Simulation summary

According to HSE06 hybrid DFT, C3H20Cl2N2O5Pt (P-1) has a calculated band-gap energy of 3.75 eV.
According to HSE06 hybrid DFT, LaY(AsO₄)₂ (I-4) has a calculated band-gap energy of 6.12 eV.
According to r2SCAN meta-GGA, RhPd₂PtGe₂ (Pmc2₁) has a calculated band-gap energy of 0.00 eV.
According to r2SCAN+U, Ce₄SiBr₆ (Pbam) has a calculated band-gap energy of 0.00 eV.
According to HSE06 hybrid DFT, ThSiTe (I4/mmm) has a calculated band-gap energy of 0.00 eV.
At the HSE06 hybrid DFT level, Rb3Pr2PmO6 (C2/m) (remark: 4f levels left out) shows a calculated band-gap energy of 4.82 eV.
At the r2SCAN meta-GGA level, NiInSb (F-43m) shows a calculated band-gap energy of 0.00 eV.
At the r2SCAN meta-GGA level, ScRhSi (P-62m) shows a calculated band-gap energy of 0.00 eV.
According to HSE06 hybrid DFT, LiTl₂U₂S₆ (C2/m) has a calculated band-gap energy of 0.65 eV.
According to HSE06 hybrid DFT, SrGaMoO₅ (C2/c) has a calculated band-gap energy of 1.46 eV.
According to r2SCAN meta-GGA, LaIr₃Pd₂ (P6/mmm) has a calculated band-gap energy of 0.00 eV.
According to HSE06 hybrid DFT, SrMnO₄ (strontium manganate(VI)) (P2₁/c) has a calculated band-gap energy of 1.75 eV.
According to HSE06 hybrid DFT, Ca₂UH₈ (Immm) has a calculated band-gap energy of 2.25 eV.
According to r2SCAN+rVV10, AgInAlSe4 (I-4) has a calculated band-gap energy of 0.00 eV.
According to HSE06 hybrid DFT, Cs2PaI4Cl2 (C2/m) has a calculated band-gap energy of 3.23 eV.
At the r2SCAN meta-GGA level, CrNi7 (P-6m2) shows a calculated band-gap energy of 0.00 eV.
According to HSE06 hybrid DFT, Li₂LaAcF₈ (I-4) has a calculated band-gap energy of 9.55 eV.
According to r2SCAN meta-GGA, W₂Ir₃Ga (P4/mmm) has a calculated band-gap energy of 0.00 eV.
At the HSE06 hybrid DFT level, K₃TlNp₂Te₆ (C2/m) shows a calculated band-gap energy of 0.00 eV.
At the HSE06 hybrid DFT level, MgAlCrS4 (Imma) shows a calculated band-gap energy of 2.79 eV.
According to HSE06 hybrid DFT, ordered Cs₀.₅Rb₀.₅CaBi (P4mm) has a calculated band-gap energy of 1.54 eV.
According to HSE06 hybrid DFT, Cu₅Au₇Sn (Imm2) has a calculated band-gap energy of 0.00 eV.
According to HSE06 hybrid DFT, PtSeO₃ (C2/m) has a calculated band-gap energy of 2.10 eV.
At the r2SCAN meta-GGA level, BaLaCuO₄ (I4mm) shows a calculated band-gap energy of 0.68 eV.